First-principles data

Formula	Case	Method	Remark	Base-10 logarithm of the per-site net rate in s⁻¹ at 150 °C, assuming no competing reactions	Base-10 logarithm of the per-site net rate in s⁻¹ at 250 °C, assuming no competing reactions	Base-10 logarithm of the per-site net rate in s⁻¹ at 350 °C, assuming no competing reactions
OH-terminated amorphous SiO2 (4.1 OH nm⁻²)	reaction O-H* + HfCl4 → O-HfCl3* + HCl at a full inhibitor layer of (3-aminopropyl)triethoxysilane (bound by APTES + H* → SiC7H18NO2* + C2H6O; 1.4 per nm²), less one molecule per cell,, lateral cell area 1.45 nm², under 10 Pa of gas	transition-state theory on ωB97M-V//r2SCAN+rVV10	not checked against measurements; one patch of a glass that a learned potential made; the slab has a lower form; with estimated vibrations	2.7	4.0	4.1
amorphous Si3N4 surface with 4.3 NH2 nm⁻² and 4.3 NH nm⁻²	reaction [C5H7O2]* + Mo(PhEt)2 → [C5H7O2]Mo(PhEt)* + PhEt (Mo(PhEt)2 = bis(ethylbenzene)molybdenum) at a full inhibitor layer of acetylacetone (enol) (bound by Hacac + NH2* → C5H7O2* + NH3; 3.4 per nm²), lateral cell area 1.16 nm², under 10 Pa of gas	transition-state theory on r2SCAN+rVV10	not checked against measurements; from a constrained structure, not a true saddle; its edge-sharing tetrahedra may be unusually reactive; one patch of a glass that a learned potential made; the products lie above the transition state; the slab has a lower form; with estimated vibrations	-16.3	-13.8	-12.0